HSE06 on r2SCAN geometries predicts that an O atom (bonded to 2 Ga and 1 Zn; 3.71 Å from the defect) at interstitial H (charge -1; as H on metal; nearest metals In at 1.7 Å, In at 3.0 Å, Ga at 3.2 Å, In at 3.3 Å and Zn at 3.6 Å) in low-density a-InGaZnO$_4$ model with ρ = 4.75 g·cm⁻³ (remark: such values missed their lab check; a learned potential made the glass; usually not the lowest form at this charge; the sign means little, as η is near 1) has a ¹⁷O quadrupole coupling constant (C_Q) of 4.39 MHz.